Computed values

According to optB86b-vdW on r2SCAN geometries, Pt solute in VN [P-6m2, No. 187] (Δμi ≤ 0 and vacancy E_f ≥ 0 as the only bounds on the rich limits, no limits from other compounds) (remark: not checked against measurements) has an equilibrium interstitial diffusion activation energy Q in the V-rich limit, measured from its lowest-energy site of 8.73 eV and an equilibrium interstitial diffusion activation energy Q in the N-rich limit, measured from its lowest-energy site of 11.47 eV.
At the optB86b-vdW on r2SCAN geometries level, dissolved Rh in Ti [P63/mmc] (remark: the same calculation in r2SCAN missed its lab check) shows an equilibrium activation enthalpy of interstitial diffusion, with its most stable site as the zero of energy of 1.78 eV.
According to PBEsol on r2SCAN geometries, dissolved In in Ti5Si3 [P63/mcm] (rich limits set by the pure elements or spontaneous vacancies, ignoring other compounds) (remark: not checked against measurements; this route is in doubt) has an equilibrium interstitial diffusion activation energy Q in the Ti-rich limit, measured from its lowest-energy site of 3.78 eV and an equilibrium interstitial diffusion activation energy Q in the Si-rich limit, measured from its lowest-energy site of 3.45 eV.
At the RPBE on r2SCAN geometries level, dissolved Mn in IrO2 [P42/mnm] (rich limits set by the pure elements or spontaneous vacancies, ignoring other compounds) (remark: not checked against measurements) shows an equilibrium interstitial diffusion activation energy Q in the Ir-rich limit, measured from its lowest-energy site of 4.30 eV and an equilibrium interstitial diffusion activation energy Q in the O-rich limit, measured from its lowest-energy site of 6.12 eV.
According to optB86b-vdW on r2SCAN geometries, Os solute in HfC [Fm-3m, No. 225] (Δμi ≤ 0 and vacancy E_f ≥ 0 as the only bounds on the rich limits, no limits from other compounds) (remark: not checked against measurements) has an equilibrium interstitial diffusion activation energy Q in the Hf-rich limit, measured from its lowest-energy site of 6.87 eV and an equilibrium interstitial diffusion activation energy Q in the C-rich limit, measured from its lowest-energy site of 8.29 eV.
At the RPBE on r2SCAN geometries level, Ir solute in V2N [P-31m, No. 162] (Δμi ≤ 0 and vacancy E_f ≥ 0 as the only bounds on the rich limits, no limits from other compounds) (remark: not checked against measurements) shows an equilibrium interstitial diffusion activation energy Q in the V-rich limit, measured from its lowest-energy site of 4.43 eV and an equilibrium interstitial diffusion activation energy Q in the N-rich limit, measured from its lowest-energy site of 5.71 eV.
At the PBEsol on r2SCAN geometries level, Ge solute in Ni2Si [Pnma, No. 62] (Δμi ≤ 0 and vacancy E_f ≥ 0 as the only bounds on the rich limits, no limits from other compounds) (remark: not checked against measurements) shows an equilibrium interstitial diffusion activation energy Q in the Ni-rich limit, measured from its lowest-energy site of 6.30 eV and an equilibrium interstitial diffusion activation energy Q in the Si-rich limit, measured from its lowest-energy site of 4.43 eV.
At the optB86b-vdW on r2SCAN geometries level, Rh solute in MoN [Pnma, No. 62] (Δμi ≤ 0 and vacancy E_f ≥ 0 as the only bounds on the rich limits, no limits from other compounds) (remark: not checked against measurements; the perfect host can distort, which makes this less sure; this route is in doubt) shows an equilibrium interstitial diffusion activation energy Q in the Mo-rich limit, measured from its lowest-energy site of 6.75 eV and an equilibrium interstitial diffusion activation energy Q in the N-rich limit, measured from its lowest-energy site of 7.82 eV.
According to PBEsol on r2SCAN geometries, Li solute in W [Pm-3n, No. 223] (remark: the same calculation in r2SCAN missed its lab check) has an equilibrium activation enthalpy of interstitial diffusion, with its most stable site as the zero of energy of 3.50 eV.
According to PBEsol on r2SCAN geometries, dissolved Ir in TiSi2 [Fddd] (rich limits set by the pure elements or spontaneous vacancies, ignoring other compounds) (remark: not checked against measurements) has an equilibrium interstitial diffusion activation energy Q in the Ti-rich limit, measured from its lowest-energy site of 2.93 eV and an equilibrium interstitial diffusion activation energy Q in the Si-rich limit, measured from its lowest-energy site of 4.40 eV.
At the r²SCAN level, dissolved Sb in TaSi2 [P6222] (rich limits set by the pure elements or spontaneous vacancies, ignoring other compounds) (remark: not checked against measurements) shows an equilibrium interstitial diffusion activation energy Q in the Ta-rich limit, measured from its lowest-energy site of 7.15 eV and an equilibrium interstitial diffusion activation energy Q in the Si-rich limit, measured from its lowest-energy site of 6.46 eV.
At the RPBE on r2SCAN geometries level, Ga solute in TaC [Fm-3m, No. 225] (Δμi ≤ 0 and vacancy E_f ≥ 0 as the only bounds on the rich limits, no limits from other compounds) (remark: not checked against measurements) shows an equilibrium interstitial diffusion activation energy Q in the Ta-rich limit, measured from its lowest-energy site of 8.48 eV and an equilibrium interstitial diffusion activation energy Q in the C-rich limit, measured from its lowest-energy site of 8.90 eV.